{"formula": "Y2NCl2", "sg": "P-3m1, trigonal", "xc": "r2SCAN+D4", "width of the transparency window above the lowest plasmon [eV]": 0.00, "bandwidth of hyperbolic dispersion [eV]": 1.11, "metric chroma (C*)": 21, "lightness L*": 46, "CIE a*": 20, "b*": -7}
{"formula": "calcium zirconium nitride (Ca4ZrN3)", "sg": "R-3m, rhombohedral", "xc": "DFT-r2SCAN", "width of the transparency window above the lowest plasmon [eV]": 0.00, "bandwidth of hyperbolic dispersion [eV]": 0.98, "metric chroma (C*)": 9, "lightness L*": 50, "CIE a*": 7, "b*": -5}
{"formula": "K3C4S", "sg": "R-3m, rhombohedral", "xc": "r2SCAN+rVV10", "width of the transparency window above the lowest plasmon [eV]": 1.45, "bandwidth of hyperbolic dispersion [eV]": 0.88, "metric chroma (C*)": 19, "lightness L*": 28, "CIE a*": 10, "b*": -15}
{"formula": "dibarium nitride", "sg": "I4/mcm, tetragonal", "xc": "r2SCAN+rVV10", "width of the transparency window above the lowest plasmon [eV]": 0.27, "bandwidth of hyperbolic dispersion [eV]": 0.09, "metric chroma (C*)": 3, "lightness L*": 61, "CIE a*": -1, "b*": 2}
{"formula": "NaSrCa2Nb4O12", "sg": "Pm, monoclinic", "xc": "DFT-r2SCAN", "width of the transparency window above the lowest plasmon [eV]": 2.61, "bandwidth of hyperbolic dispersion [eV]": 0.00, "metric chroma (C*)": 45, "lightness L*": 25, "CIE a*": 45, "b*": -4}
{"formula": "Sr2Nd4Y2Bi4O6Te", "sg": "I4/mmm, tetragonal", "xc": "DFT-r2SCAN", "width of the transparency window above the lowest plasmon [eV]": 0.61, "bandwidth of hyperbolic dispersion [eV]": 1.70, "metric chroma (C*)": 38, "lightness L*": 49, "CIE a*": 36, "b*": -11}
{"formula": "K3Cu5Se5", "sg": "Cmcm", "xc": "r2SCAN+rVV10", "width of the transparency window above the lowest plasmon [eV]": 1.63, "bandwidth of hyperbolic dispersion [eV]": 1.23, "metric chroma (C*)": 21, "lightness L*": 30, "CIE a*": 17, "b*": -12}
{"formula": "Hg9Al2Ge4F24", "sg": "P-3, trigonal", "xc": "r2SCAN+D4", "width of the transparency window above the lowest plasmon [eV]": 3.00, "visible light transmittance of a film 10 nm thick [%]": 84, "bandwidth of hyperbolic dispersion [eV]": 2.37, "metric chroma (C*)": 4, "lightness L*": 83, "CIE a*": 0.00}
{"formula": "Sr2YO3", "sg": "Immm", "xc": "r2SCAN+rVV10", "width of the transparency window above the lowest plasmon [eV]": 2.84, "bandwidth of hyperbolic dispersion [eV]": 0.00, "metric chroma (C*)": 102, "lightness L*": 79, "CIE a*": 5, "b*": 102}
{"formula": "Ba2PbSbO6", "sg": "R-3, rhombohedral", "xc": "DFT-r2SCAN", "width of the transparency window above the lowest plasmon [eV]": 1.46, "bandwidth of hyperbolic dispersion [eV]": 0.00, "metric chroma (C*)": 13, "lightness L*": 42, "CIE a*": 3, "b*": -12}
{"formula": "Ca2InTeO6", "sg": "P21/c", "xc": "DFT-r2SCAN", "width of the transparency window above the lowest plasmon [eV]": 0.84, "bandwidth of hyperbolic dispersion [eV]": 0.37, "metric chroma (C*)": 9, "lightness L*": 45, "CIE a*": 1, "b*": 9}
{"formula": "barium oxide (Ba13O12)", "sg": "Immm, orthorhombic", "xc": "DFT-r2SCAN", "width of the transparency window above the lowest plasmon [eV]": 0.16, "bandwidth of hyperbolic dispersion [eV]": 0.21, "metric chroma (C*)": 9, "lightness L*": 36, "CIE a*": 2, "b*": -8}
{"formula": "HfSBr", "sg": "R3m, rhombohedral", "xc": "r2SCAN+rVV10", "width of the transparency window above the lowest plasmon [eV]": 1.03, "bandwidth of hyperbolic dispersion [eV]": 0.33, "metric chroma (C*)": 5, "lightness L*": 59, "CIE a*": -3, "b*": -4}
{"formula": "Na3AuB3H3", "sg": "Im-3", "xc": "DFT-r2SCAN", "width of the transparency window above the lowest plasmon [eV]": 0.56, "bandwidth of hyperbolic dispersion [eV]": 0.00, "metric chroma (C*)": 61, "lightness L*": 59, "CIE a*": 12, "b*": 59}
{"formula": "ScZrN2", "sg": "P63/mmc", "xc": "r2SCAN+rVV10", "width of the transparency window above the lowest plasmon [eV]": 0.05, "bandwidth of hyperbolic dispersion [eV]": 0.13, "metric chroma (C*)": 16, "lightness L*": 61, "CIE a*": 2, "b*": -16}
{"formula": "calcium hafnium zirconium nitride (CaHfZrN3)", "sg": "P3m1, trigonal", "xc": "DFT-r2SCAN", "width of the transparency window above the lowest plasmon [eV]": 0.00, "bandwidth of hyperbolic dispersion [eV]": 0.27, "metric chroma (C*)": 26, "lightness L*": 43, "CIE a*": 23, "b*": -10}